Computed values

crystal; space group; case; functional; remark; result
IrMnNbRu; F-43m, no. 216; (110) surface plane, 8.7 Å film; r2SCAN; -; net magnetic moment 1.10 μB per atom
Al2AsP; R-3m, no. 166; neutral arsenic-on-phosphorus antisite defect (As_P), 32-atom cell; r2SCAN; -; "mean outward shift of the defect site's first shell of neighbours 0.053 Å; largest shift of a host atom 0.061 Å"
AsCuSSi; R3m, no. 160; -; v2-sregTM; doubtful: the gap is so narrow that the bands may be inverted; mean electron effective mass 0.26 electron masses
LaNiSiN; P4/nmm; (100) surface, 9.5 Å film; r²SCAN+rVV10; -; surface energy 1.85 J/m²